{"formula": "CuSr2", "sg": "I4/mcm", "case": "(101) facet, 12.9 Å thick film", "xc": "rev-vdW-DF2", "remark": "doubtful: it includes the strain energy of another functional's geometry", "surface energy σ [J/m2]": 0.47}
{"formula": "ZrMoGe", "sg": "Pnma", "case": "(010) surface, 3.5 Å film", "xc": "HSE", "remark": "doubtful: it includes the strain energy of another functional's geometry", "surface energy σ [J/m2]": 2.19}
{"formula": "Al5CoIr4", "sg": "P4/mmm", "case": "(110) facet, 4.2 Å thick film", "xc": "BEEF-vdW", "remark": "doubtful: it includes the strain energy of another functional's geometry", "surface energy σ [J/m2]": 2.22}
{"formula": "PtSrZn", "sg": "Pnma", "case": "(010) facet, 4.4 Å thick film", "xc": "r2SCAN+SOC", "surface energy σ [J/m2]": 0.73}